Simulation summary

tetragonal In₂NSb in No. 115 | vdW-DF-cx | ΔE_f: 0.19 eV per atom